First-principles data

According to AM05, BaSrZrTiO6 (space group Pm) (remark: doubtful: the cell and its end members may not have kept one structure) has an enthalpy of mixing ΔH_mix from the Amm2 end members BaSrTi2O6 and BaSrZr2O6 of 16.15 meV per atom.